First-principles data

| formula | symmetry | method | remark | E_f [eV per atom] | lab value |
|---|---|---|---|---|---|
| SrRu2O6 | P-31m | SevenNet-l3i5 (machine-learned potential) | - | -1.4 | - |
| Hf5Al | P-62m | DFT (PBEsol) | - | -0.1 | - |
| WPt5 | R32 | r2SCAN meta-GGA | - | -0.2 | - |
| CdTe | Pnma | SevenNet-0+D3(BJ) (machine-learned potential) | doubtful: it relaxed to a cell whose proportions differ from the given one's by over 8% | -0.3 | CdTe (F-43m): formation enthalpy = -102 kJ/mol (293 K) |